(001)-oriented tetragonal Rh₈Nb surface [I4/mmm, No. 139], film 5.7 angstroms in thickness by HSE12s -> workfunction 4.75 eV
(100)-oriented tetragonal Ga₂Y₂Mg surface [P4/mbm, No. 127], film 14.6 angstroms in thickness by r2SCAN+rVV10 -> workfunction 3.30 eV
(010)-oriented monoclinic HgIn₄Te₃ surface [P2/c, No. 13], film 8.7 angstroms in thickness by DFT (r2SCAN) -> workfunction 4.71 eV
Co₃Fe₂, (0001)-oriented slab, around 10 Å thick, {111} surface in the parent cubic setting by DFT (r2SCAN) (remark: not the ground state) -> workfunction 4.92 eV
(100)-oriented monoclinic CuHf₂Ge₂ surface [C2/m, No. 12], film 8.9 angstroms in thickness by hybrid DFT (HSE06) -> workfunction 4.00 eV
UCuGe [P-6m2], (11-20) surface, 10.2 Å film by DFT (LDA) -> workfunction 4.11 eV
Ga₂ZnV, (100)-oriented slab, thickness ≈ 9 Å, Mo substituted for the outermost V by DFT-PBEsol -> workfunction 4.50 eV
Au₅Ta, (10-10)-oriented slab, t_film ≈ 13 Å, surface ∥ parent {11-20}_hex, Pd replacing the outermost Au by hybrid DFT (HSE06) -> workfunction 4.49 eV
SrRuIrGa2 [I-4m2], (100) surface, 10.6 Å film by MS1 -> workfunction 3.87 eV
(100)-oriented tetragonal Zn₄Mg₅ surface [I4/mmm, No. 139], film 13.1 angstroms in thickness by r2SCAN+D3(BJ)-ATM -> workfunction 3.66 eV
(100)-oriented tetragonal Hf₂ScSi₂ surface [P4/mbm, No. 127], film 14.0 angstroms in thickness by HSE03+SOC -> workfunction 3.71 eV
Ni₄PtFeMn₄, (110)-oriented slab, film thickness ~9 Å, plane indexed on the ordered lattice, Pd replacing the outermost Mn atoms by DFT-PBEsol -> workfunction 4.64 eV
Ru₃MoSi₂, (110)-oriented slab, film thickness ~8 Å, plane indexed on the ordered lattice, Pt replacing the outermost Ru atoms by DFT (r2SCAN) -> workfunction 4.72 eV
(101)-oriented tetragonal ZnCaBa₄ surface [P4/mmm, No. 123], film 8.0 angstroms in thickness by AM05 -> workfunction 0.65 eV
CaAl4 [I4/mmm], (100) surface, 6.4 Å film by r2SCAN+D4 -> workfunction 4.15 eV
TaSiP, (100)-oriented slab, film thickness ~8 Å, plane indexed on the ordered lattice, Nb replacing the outermost Ta atoms by DFT (r2SCAN) -> workfunction 4.60 eV